Simulation summary

[PBEsol] LaYMo₂O₈ (space group No. 119): mean density of states in a window of roughly ±0.4 eV centred on EF = 0.534 states/eV per atom, spin polarisation of the electronic states near the Fermi level = 56.30 %, maximum zone-centre phonon frequency ω_max of the modelled cell = 845.8 cm⁻¹, maximum site-projected spin moment = 0.505 μ_B
[PBEsol] TiCo4Al3 (space group I4/mmm): mean density of states in a window of roughly ±0.4 eV centred on EF = 0.595 states/eV per atom, spin polarisation of the electronic states near the Fermi level = 19.79 %, maximum site-projected spin moment = 0.267 μ_B
[HSE06] Zr6PtSb2 (space group P31m): mean density of states in a window of roughly ±0.4 eV centred on EF = 0.492 states/eV per atom
[PBEsol] TiNbGaC (space group No. 187), neutral missing Ga atom (next to 6 Ga and 6 Ti), calculated in a cell of 32 atoms: mean density of states in a window of roughly ±0.4 eV centred on EF = 0.415 states/eV per atom
[r2SCAN] V3S4 (space group P63/m): mean density of states in a window of roughly ±0.4 eV centred on EF = 0.506 states/eV per atom
[r2SCAN+D3(BJ)-ATM] Ti₈Al₃ (space group No. 12), In incorporated on the Al sublattice (next to 12 Ti), substitution level 1/9: mean density of states in a window of roughly ±0.4 eV centred on EF = 0.968 states/eV per atom
[r2SCAN+rVV10] YMnVSi₂ (space group No. 119), neutral Si on the Mn site, calculated in a cell of 25 atoms (remark: doubtful): mean density of states in a window of roughly ±0.4 eV centred on EF = 0.443 states/eV per atom, spin polarisation of the electronic states near the Fermi level = -11.76 %, total spin magnetic moment of the cell = 2.898 μ_B, maximum site-projected spin moment = 3.182 μ_B
[v2-sregTM] Ti₄MoRu₃ (space group No. 123), neutral missing Mo atom, calculated in a cell of 32 atoms: mean density of states in a window of roughly ±0.4 eV centred on EF = 0.547 states/eV per atom
[r2SCAN] Ga₂AlN₂As (space group No. 6): mean density of states in a window of roughly ±0.4 eV centred on EF = 0.065 states/eV per atom
[HSE06] IrNiCu5 (space group Cm): mean density of states in a window of roughly ±0.4 eV centred on EF = 0.375 states/eV per atom
[optB88-vdW] NiPtBi₂O₈ (space group No. 10), neutral Ni on the Bi site, calculated in a cell of 24 atoms: mean density of states in a window of roughly ±0.4 eV centred on EF = 0.574 states/eV per atom, spin polarisation of the electronic states near the Fermi level = -10.29 %, total spin magnetic moment of the cell = 3.287 μ_B, maximum site-projected spin moment = 1.095 μ_B
[r2SCAN] MgInVCl6 (space group P312), neutral V interstitial, 27-atom cell: mean density of states in a window of roughly ±0.4 eV centred on EF = 0.274 states/eV per atom, spin polarisation of the electronic states near the Fermi level = 99.58 %, total spin magnetic moment of the cell = 11 μ_B, maximum site-projected spin moment = 2.440 μ_B
[HSE06] Ag₃GaAl₂ (space group No. 59) (remark: doubtful): mean density of states in a window of roughly ±0.4 eV centred on EF = 0.186 states/eV per atom
[HISS] Sc₆O₅ (space group No. 12), neutral missing O atom (site 3 of 3), calculated in a cell of 33 atoms: mean density of states in a window of roughly ±0.4 eV centred on EF = 0.372 states/eV per atom
[HSE06] CaAg₈Zn₄ (space group No. 12), neutral Ca self-interstitial, calculated in a cell of 26 atoms: mean density of states in a window of roughly ±0.4 eV centred on EF = 0.280 states/eV per atom
[HSE06] IrBi3O7 (space group Cmcm), N substituting for O (site 2 of 4), 1 in 28: mean density of states in a window of roughly ±0.4 eV centred on EF = 0.176 states/eV per atom
[PBEsol] Fe₂Ni₉Zn (space group No. 123), neutral missing Ni atom (site 4 of 4), calculated in a cell of 48 atoms: mean density of states in a window of roughly ±0.4 eV centred on EF = 0.873 states/eV per atom, spin polarisation of the electronic states near the Fermi level = -43.13 %, total spin magnetic moment of the cell = 39.88 μ_B, maximum site-projected spin moment = 2.832 μ_B
[r2SCAN] AgTlO₂ (space group No. 166), Au incorporated on the Ag sublattice, with 25% gold: mean density of states in a window of roughly ±0.4 eV centred on EF = 0.232 states/eV per atom
[SCAN+rVV10] Sc₈GeAs₅ (space group No. 82): mean density of states in a window of roughly ±0.4 eV centred on EF = 0.848 states/eV per atom
[HSE06] Mo₄MgAl₁₉ (space group No. 1), near configuration: mean density of states in a window of roughly ±0.4 eV centred on EF = 0.147 states/eV per atom
[MVS] CaZrIr2 (space group P4/mmm): mean density of states in a window of roughly ±0.4 eV centred on EF = 0.340 states/eV per atom
[GAM] WPt₈ (space group No. 139), Ag incorporated on the Pt sublattice (next to 10 Pt and 2 W), substitution level 1/24: mean density of states in a window of roughly ±0.4 eV centred on EF = 0.795 states/eV per atom
[r2SCAN] TiWCu (space group No. 129): mean density of states in a window of roughly ±0.4 eV centred on EF = 0.516 states/eV per atom, arithmetic mean of the Voigt and Reuss shear moduli = 90.28 GPa, E_VRH = 234.4 GPa, C11 = 320.6 GPa, C12 = 144.8 GPa, C13 = 125.4 GPa
[rVV10] 1T-platinum diselenide (space group No. 164), Ge incorporated on the Pt sublattice, substitution level 1/9: mean density of states in a window of roughly ±0.4 eV centred on EF = 0.262 states/eV per atom
[r2SCAN] Ra₂ScWO₆ (space group No. 225), neutral missing Ra atom, calculated in a cell of 40 atoms: mean density of states in a window of roughly ±0.4 eV centred on EF = 0.215 states/eV per atom
[HISS] Nb2W2STe7 (space group P3m1): mean density of states in a window of roughly ±0.4 eV centred on EF = 0.357 states/eV per atom
[HSE06] Pt₂CuAl (space group No. 123), Sc incorporated on the Pt sublattice, substitution level 1/16: mean density of states in a window of roughly ±0.4 eV centred on EF = 0.221 states/eV per atom
[HSE06] ordered ScSe₀.₅S₀.₅ (space group No. 160), neutral missing Sc atom (site 2 of 2), calculated in a cell of 52 atoms (remark: doubtful: the average over energy may be far from the value at the Fermi level itself, and can even change the other way): mean density of states in a window of roughly ±0.4 eV centred on EF = 0.245 states/eV per atom
[PBEsol] Hf₃TaN₄ (space group No. 25): mean density of states in a window of roughly ±0.4 eV centred on EF = 0.309 states/eV per atom
[PBEsol] SrPtNiGa₂ (space group No. 67), Au incorporated on the Ni sublattice, substitution level 1/6: mean density of states in a window of roughly ±0.4 eV centred on EF = 0.525 states/eV per atom
[r2SCAN] Y₃ZnGa₂ (space group No. 164): mean density of states in a window of roughly ±0.4 eV centred on EF = 0.513 states/eV per atom
[PBEsol] NiAl2O4 (space group I41/amd), Te substituting for Ni, 1 in 4: mean density of states in a window of roughly ±0.4 eV centred on EF = 0.230 states/eV per atom, spin polarisation of the electronic states near the Fermi level = -91.20 %, total spin magnetic moment of the cell = 4 μ_B, maximum site-projected spin moment = 1.365 μ_B